Computed values

| crystal | symmetry | system | method | remark | result |
|---|---|---|---|---|---|
| Cu2SnS2Se(1 1 0) | Cmc2_1, No. 36 | 5.8 Å thick | optB86b-vdW | - | E_vac − E_CBM 4.56 eV |
| alpha-Ta2C | P-3m1 | Lu substituting for Ta, 1 in 18 | GGA-PBEsol | - | substitution energy E_sub 1.30 eV |
| In2Ge2O7 | Fd-3m | Sc substituting for In, 1 in 8 | HSE | doubtful: it includes the strain energy of another functional's geometry | substitution energy E_sub -5.33 eV |
| MnNi2(0 0 1) | I4_1/amd, No. 141 | 10.8 Å thick | DFT-LDA | - | mean density of states in a window of roughly ±0.2 eV centred on EF 1.087 states/eV per atom; spin polarization P close to the Fermi level 38.75 %; maximum spin magnetic moment on a single atom 3.539 μ_B |
| LaZnPS(11-20) | R-3m, No. 166 | 4.3 Å thick | HISS | - | calculated E_gap 2.73 eV |
| Ti6Al2C | Fm-3m, No. 225 | - | mBEEF | - | volume 15.3 A^3/atom |
| CoVO4 | C2/m, No. 12 | Sn_V, 1 out of 6 | GGA-PBEsol | - | net spin magnetisation per cell 1 μ_B; maximum spin magnetic moment on a single atom 0.542 μ_B |
| AlGeO3(10-10) | P-31m, No. 162 | 4.2 Å thick | GGA-PBEsol | - | E_vac − E_CBM 3.79 eV |
| Ca2Pd3(1 0 0) | P4/mbm, No. 127 | 10.5 Å thick | MS-PBEl | doubtful: it includes the strain energy of another functional's geometry | surface energy σ 0.92 J m-2 |
| ZrNb2MoB4 | C2/m | - | r²SCAN | - | mean density of states in a window of roughly ±0.4 eV centred on EF 0.242 states/eV per atom |
| CaH4SeO6 | C2/c, No. 15 | Vac_O⁰ (next to 2 H), 24-atom simulation cell, with respect to the elemental phases | HSE | - | defect formation energy 3.56 eV |
| NaCuZrTe3(0 0 1) | Pnma, No. 62 | 16.3 Å thick | HSE | - | average nearest-neighbour interatomic distance 2.783 Å; film thickness (nucleus to nucleus) 16.01 Å; minimum distance between any two atoms 2.516 Å |
| ZrNbSn2Te8 | Pm | - | r2SCAN+D3(BJ) | - | formation energy -0.43 eV/atom |
| LuCuO3 | Pnma, No. 62 | - | r²SCAN | - | lattice parameter a 6.122 Å; lattice constant b 6.879 Å; c lattice constant 5.133 Å |
| A15 V3Pd | Pm-3n, No. 223 | Ti_Pd, 1 out of 8 | r2SCAN+SOC | - | substitution energy E_sub 0.24 eV |
| MgNi2Al | P4/mmm | - | r²SCAN | - | formation energy -0.41 eV/atom |